First-principles data

r²SCAN+rVV10//rev-vdW-DF2 gives the reaction Ti(N(CH3)2)3Cp(g) + SiH3CH3(g) → TiSi(s) + 3 CH3NCH2(g) + 5/2 C2H4(g) + CH4(g) (remark: this method missed its lab check, putting depositions too far uphill) a reaction energy without zero-point or thermal corrections of 4.26 eV, a reaction free energy at 200 °C with each gas at 1 bar of 0.74 eV, a reaction free energy at 300 °C with each gas at 1 bar of 0.05 eV and a reaction free energy at 400 °C with each gas at 1 bar of -0.64 eV.
optB88-vdW//rev-vdW-DF2 predicts that the decomposition of CH3OH* to CH2OH* + H* on the (321) surface of molybdenum precovered with ethylbenzene at 1.2 molecules per square nanometer (1.67 nm² cell, PhEt: ethylbenzene) (remark: the same calculation in rev-vdW-DF2 missed its lab check on clean surfaces' barriers; any barrier to entering the layer is left out) has an ETS relative to the gas-phase reactant of -0.24 eV.
PBEsol on r²SCAN+rVV10 geometries gives a free-standing (001) film of 6 cation layers cut from polar orthorhombic (Pca21) ZrO2 (polar axis c, 1×2 cell, with 2 × (OH⁻ added on the positive face and H⁺ added on the negative face), doped with 1 Ca for Zr and 1 O vacancy per 53 Å² cell, dopants in the outermost cation layer at the polarization's negative face) (remark: not checked against measurements; includes a lasting rearrangement of the host; sensitive to the arrangement of H) a change in the vacuum level difference across the slab relative to the undoped slab (positively polarised face minus negatively polarised face) of -0.86 eV.
transition-state theory on HSE06-D3(BJ)//r²SCAN+rVV10 with a CCSD(T) cluster correction predicts that the reaction O-H* + O-SnMe3* → (O)2SnMe2* + CH4 (later ligand exchange; following O-H* + SnMe4 → O-SnMe3* + CH4; the grafted Sn is bonded to one O of the surface) on OH-terminated amorphous SiO2 (4.1 OH nm⁻²) (simulation cell of area 1.45 nm²) (remark: r2SCAN+rVV10 missed its lab check on barriers; may be largely strain; one patch of a glass that a learned potential made) has a lg(k/s⁻¹) for passage through the transition state at 100 °C of -9.2, a lg(k/s⁻¹) for passage through the transition state at 200 °C of -4.9, a lg(k/s⁻¹) for passage through the transition state at 300 °C of -2.1 and a lg(k/s⁻¹) for passage through the transition state at 400 °C of -0.1.
RPBE//r²SCAN+rVV10 gives the etch step CH3F(g) → CH3 (on 3 Ta) + F (on 3 Ta) (CH3F breaking its C-F bond) on θ-TaN(0001) with Ta as the outermost layer, clean (cell area 0.89 nm²) (remark: not checked against measurements; a structure isn't fully relaxed; its electronic state is in doubt; the surface is metastable, as it has a lower form) a reaction barrier with respect to the adsorbed reactant of 0.69 eV, an energy of the transition state relative to the isolated reactants of 0.78 eV, an activation energy of the reverse reaction of 4.05 eV and an overall barrier (largest rise from any state to a later one) of 0.78 eV.
BEEF-vdW on rescaled rev-vdW-DF2 geometries gives the fluorine atom adsorbed on the Co/Si termination of CoSi2(110) (1.2 F/nm², most stable site) (remark: the same calculation in rev-vdW-DF2 missed its lab check on pure metals) an E_ads(F) with μ_F = E(HF, g) − ½ E(H2, g), negative if exothermic of -1.20 eV.
HSE06 predicts that the Cl(O)–Ga(Al) center in alpha-Al2O3 [R-3c, #167] (charge 0, spin 1/2, about C1 symmetry, nucleus: O with 3 Al at 1.81 to 1.93 Å, 2.42 Å from the atom with the most spin) (remark: this charge is never the stable one) has a ¹⁷O isotropic hyperfine coupling constant of -33.8 MHz, a ¹⁷O anisotropic HFCC A_aniso (A∥ = A_iso + 2A_aniso) of -4.80 MHz, a CQ(¹⁷O) of 2.30 MHz, an asymmetry of the EFG tensor of 0.82, a net spin within the atom's Voronoi cell of 0.036 electrons and a site-projected net spin of s character (PAW sphere) of 0.004 electrons.
LDA predicts that a PtSSe (S-Pt-Se from the bottom) on HfS2 bilayer in AbC BcA stacking (stacking listed bottom to top, anions in uppercase, layers strained to a common in-plane lattice constant) (remark: not checked against measurements) has a VBM energy with the top-side vacuum level set to zero of -5.524 eV and an E_CBM − E_vac (top side) of -4.758 eV.
HSE06 ΔSCF on r²SCAN+rVV10 geometries predicts that an O atom (in OH; bonded to H, and to C of the surface) of reacted atomic O (turned into OH (with H from the slab, on C)) on diamond(111) slab whose top C atoms each bear a single H (adsorption density 1.14 nm⁻²) (remark: other products may be lower) has a binding energy Eb of the oxygen 1s level with respect to the vacuum level of the surface without adsorbates (calibrated to one measured line) of 536.40 eV.
HISS gives interstitial H in amorphous In-Mg oxide (In:Mg = 5:1) (mean over sites) (remark: a learned potential made the glass; not checked against measurements; leaves out levels buried in the valence band, so may be too shallow; some of its traps are shallow in r2SCAN, and may ionise in a larger cell) an occupied single-particle defect level vs. conduction band minimum, q = -1, hydroxyl adjacent to two trapped electrons of -1.15 eV.
HSE06 gives the Sr(Zr)–V(O) center in monoclinic ZrO2 [P2_1/c, #14] (charge -1, spin 1/2, on the O site with 3 Zr at a mean 2.09 Å, about C1 symmetry, nucleus: Zr with 6 O at 2.00 to 2.28 Å, 3.59 Å from the atom with the most spin) (remark: hardly checked against measurements for such a metal; much of the isotropic part may be the PAW potential's error; the isotropic part is numerically unsure by about 3 MHz; the orbital term is left out, and may be large; the isotropic part lacks core polarization) an isotropic component of the ⁹¹Zr hyperfine tensor of -63.8 MHz.
r²SCAN predicts that an O vacancy near the interface of Al2O3 on As-terminated In0.5Ga0.5As(001) (1.8 Å into the amorphous Al2O3 from interface 1, the upper As-terminated (001) face of In0.5Ga0.5As against Al2O3, total charge +2, reaction: H in the O vacancy + H on a nearby anion → the vacancy + H2) (remark: one path at one site in one model; the H2 is bound to the site; the reactants have a lower arrangement; only H's modes are counted, with one too many at the saddle; not checked against measurements) has a zero-point energy contribution to the forward reaction barrier for hydrogen (¹H) of -0.098 eV, a zero-point correction to the forward migration or reaction barrier for ²H of -0.069 eV, a change in reverse barrier height due to zero-point energy, H case of -0.010 eV, a zero-point energy correction to the reverse barrier for deuterium of -0.007 eV, a ZPE correction to ΔE_rxn with ordinary hydrogen (protium) of -0.088 eV and a zero-point energy contribution to ΔE of reaction, with deuterium of -0.062 eV.
r²SCAN gives TiSi2 [Cmcm, #63] (C49 phase (a < c < b setting), uniaxial tensile stress along [001], all other stress components relaxed) (remark: past the first instability in r2SCAN) a d_min(Si–Si) at peak stress (neighbor pairs of the unstrained lattice) of 2.57 Å, a longest Si–Si bond length at peak stress (bonds as defined in the unstrained crystal) of 2.71 Å, a d_min(Ti–Si) at peak stress (neighbor pairs of the unstrained lattice) of 2.63 Å and a longest Ti-Si distance at maximum stress among pairs that are neighbours in the undeformed lattice of 2.85 Å.
r²SCAN molecular dynamics predicts that the recoil ejection of Cl from the surface of Si(100)-(2×1), with one H on each dimer atom, then modified (added HCl: 5.1 per nm²) (kick along the outward normal to the Cl atom, which has 1 Cl-Si bond to the surface and is outermost, 1.18 nm² cell at 0 K, one trajectory after a recoil of 4.585 eV) has a potential energy gain after 297.62 fs of 3.37 eV and a potential energy gain after 471.42 fs of 3.82 eV.
r²SCAN-D4//ωB97X-D3(BJ) predicts that the gas-phase reaction of Sn(CH3)4 with CH3C(O)OH to form Sn(CH3C(O)O)(CH3)3 by proton transfer and CH4 elimination (remark: the same calculation in ωB97M-V missed its lab check on activation energies) has a singlet TS enthalpy relative to isolated reactants (T = 298 K) of 78.1 kJ/mol.
PBEsol on HSE06 geometries predicts that the complex formed by a B atom occupying a Si lattice site and a vanadium atom occupying a Si lattice site in 4H-SiC (4H polytype, charge -1, spin 1/2, on the hexagonal site of Si and the quasi-cubic site of Si, about C1 symmetry, nucleus: V with 4 C at 1.95 to 2.02 Å, part of the defect and with the most spin) has a net spin within the atom's Voronoi cell of 0.902 electrons.
harmonic transition-state theory on r²SCAN+rVV10//rev-vdW-DF2 gives the reaction CH3Br* → CH3* + Br* on W(110) (remark: the same calculation in rev-vdW-DF2 missed its lab check on barriers) a log10 of the forward rate constant in s⁻¹ at 200 °C of 10.6, a log10 of the forward rate constant in s⁻¹ at 300 °C of 11.1, a log10 of the forward rate constant in s⁻¹ at 400 °C of 11.5, a 300 °C reverse rate constant per site at unit coverages, log10(k/s⁻¹) of -11.8 and a log10 of the reaction probability per gas-surface collision at 300 °C of 0.0.
ωB97X-D3(BJ) gives the gas-phase oxidative-addition pathway from MoI4 + CH3OH to MoH(CH3O)I4 a r(O···H) in the product (cleaved bond) of 2.31 Å, a MBO of the broken O–H bond in the product of 0.00, a Mo–O internuclear separation for the product's new bond of 1.78 Å, a Mayer's bond order for the new molybdenum-oxygen bond in the reaction product of 1.18, a Mo–H internuclear separation for the product's new bond of 1.69 Å and a Mayer's bond order for the new molybdenum-hydrogen bond in the reaction product of 0.62.
ωB97X-D3(BJ) gives the product complex of the gas-phase ligand exchange PtH3F3 + AlH3 → PtH4F2 + AlH2F (triplet) a d(Al–F) for the bond formed by the reaction of 1.66 Å and a bond order (Mayer) of the Al–F bond formed on going from reactants to products of 1.08.
r²SCAN on r²SCAN+rVV10 geometries predicts that a surface O atom (bonded to Ta, and to Ta of the adsorbate; 0.4 Å below the adsorbate-free surface's top heavy atom) beside the adsorbed product of the step O-Ta(NtBu)(NEt2)2* + H2O → O-Ta(NtBu)(NEt2)(OH)* + HNEt2 (earlier: Ta(NtBu)(NEt2)3 binds at O-H and loses NEt2 as HNEt2) on OH-terminated amorphous Ta2O5 (4.7 OH nm⁻²) (adsorption density 0.79 nm⁻²) (remark: one small patch, and a learned potential made the glass; the surface is metastable, as it has a lower form; the product may have lower forms) has an O Bader charge (ground state) of -1.18 e and a Bader charge of O with the core hole (hole charge included) of -0.71 e.
r²SCAN gives C substituting for Ga at the Ga core of an intrinsic (vacancy-type) Frank partial in GaAs [F-43m, #216] (1/3⟨111⟩ partial dislocation, line along ⟨110⟩, fault in the (111) plane, core configuration of lowest energy found, periodic images of the defect 16.0 Å apart along the line) a shortest interatomic distance from C in the bulk crystal (charge state +1) of 2.11 Å and a Löwdin atomic charge on C in the bulk (q = +1) of -0.46 e.
HSE06 on r²SCAN geometries gives a Zn atom (bonded to 3 O and 1 H; to 4 O without the defect; 1.76 Å from the defect) at an O vacancy holding two H (charge +2; as one H on metal and a hydroxyl; the missing O was bonded to 4 Zn; nearest metals Zn at 1.9 Å, Zn at 1.9 Å, Zn at 2.3 Å, Zn at 2.9 Å and Zn at 3.1 Å) in amorphous Ga-Zn oxide (Ga:Zn = 1:5) (remark: such values missed their lab check; a learned potential made the glass) a C_Q(⁶⁷Zn) of -24.3 MHz.
r²SCAN+rVV10 predicts that a 2-atom platinum nucleus on the clean RuO2(110) surface (without surface reaction) (remark: this method missed its lab check; the slab's magnetism may be an artefact; the heaped form may be barely stable, or a saddle) has an E_upright/heaped − E_flat of 1.77 eV.
rev-vdW-DF2 gives the band of the antisymmetric deformation of CH3 bonded to Al and Ru (2 modes per cell) at the reacting site after the step AlMe3 → AlMe2* + Me* on uncovered (0001) face of ruthenium (simulation cell of 1.0 nm²) (remark: not checked against measurements; the product may have lower forms) an IR intensity per cell with the field normal to the surface of 0.1 km/mol.
r²SCAN molecular dynamics predicts that one impact of a neutral 25 eV Cl atom on bare TiN(100) (incident along the normal, on a line that passes 1.08 Å from N at the top and 1.12 Å from Ti 0.2 Å below the top, slab at 0 K, depths below the host's highest atom, negative above it) (remark: one trajectory, not a mean) has an instantaneous penetration depth of the projectile at 41.5 fs of -0.48 Å, an instantaneous penetration depth of the projectile at 63.1 fs of -0.92 Å, an instantaneous penetration depth of the projectile at 98.7 fs of -1.89 Å, an instantaneous penetration depth of the projectile at 128.5 fs of -2.95 Å, an instantaneous penetration depth of the projectile at 144.7 fs of -3.45 Å and an instantaneous penetration depth of the projectile at 183.3 fs of -4.44 Å.
PBEsol predicts that the [011] step on the (100) surface of Pt [Fm-3m, #225] (no reconstruction, monolayer-high, from the (11 -1 1) vicinal surface with 15.2 Å wide terraces) (remark: rough, as it depends on the slab's thickness; such dipoles came out smaller than the few measured ones) has an electric dipole moment of one repeat length of step (positive for work function change ΔΦ < 0) of 0.041 D.
r²SCAN with HSE06 band edges gives Ge(P) in ordered Ga0.75Al0.25P [P-43m, #215] (atomically ordered alloy) (remark: this method missed its lab check) a (0/1+) thermodynamic transition level above the valence band edge of 0.21 eV, a (0/1+) thermodynamic transition level below the conduction band edge of 2.08 eV, a (1-/0) thermodynamic transition level above the valence band edge of 0.54 eV and a (1-/0) thermodynamic transition level below the conduction band edge of 1.75 eV.
LAK on r²SCAN geometries gives a Zn atom (bonded to 4 O; 2.54 Å from the defect) at interstitial H (charge -1; as a hydroxyl; nearest metals Zn at 2.4 Å, Zn at 2.4 Å, Zn at 2.5 Å, Zn at 2.6 Å and Zn at 2.6 Å) in indium zinc oxide (amorphous, 1 In per 5 Zn) (remark: such values missed their lab check; a learned potential made the glass; it may ionize in a larger cell; metals trap two of the electrons, and in HSE06 such forms are almost never as stable as charge +1; includes a lasting rearrangement of the glass) a C_Q(⁶⁷Zn) of 18.4 MHz.
PBEsol predicts that polar orthorhombic (Pca21) ZrO2 with Zn on 3.12% of the cation sites and compensating vacancies on 1.56% of the O sites (clamped to the polar phase's (111) plane at 0% biaxial strain, in its own lowest orientation, one quasi-random Zr31ZnO63 cell) (remark: not checked against measurements) has a film energy relative to the polar orthorhombic phase (Pca2_1) film of 0.0 meV per formula unit.
PBE0-D3(BJ)/SMD//B3LYP-D4 with 12 explicit outer waters gives the aqueous equilibrium [Cd(C2H7O7P2)(H2O)4]⁺ ⇌ [Cd(C2H6O7P2)(H2O)4] + H⁺ (ligand, in any protonation state: 1-hydroxyethane-1,1-diphosphonate) (remark: the same calculation in ωB97M-V/SMD missed its lab check; the method's mean absolute error on like measurements is 2.2 log units) an acid dissociation constant (pKa) at 25 °C of -3.1.
LDA gives polar orthorhombic (Pca21) Hf0.25Zr0.75O2 with Ga on 6.25% of the cation sites and compensating vacancies on 1.56% of the O sites (stress-free, one quasi-random Zr23Hf7Ga2O63 cell, single domain, axis 1 the long one and 3 along the polarization as counted from fluorite) (remark: not checked against measurements) a d33 of -2.3 pm/V, a d31 of 0.6 pm/V, a d32 of -3.4 pm/V, a d15 of -1.4 pm/V, a d24 of 15.4 pm/V and a clamped-film piezoelectric coefficient d33,f along c of -3.38 pm/V.
DD-PBE0 predicts that an O vacancy in amorphous Ga-Sn-Zn oxide (Ga:Sn:Zn = 1:2:4) (remark: a learned potential made the glass; not checked against measurements; in r2SCAN it would probably ionise first at most sites; a larger cell would probably lower r2SCAN's barrier at most sites) has a standard deviation among sites of the lowest single-hop migration barrier of the vacancy, charge state 0 of 0.97 eV.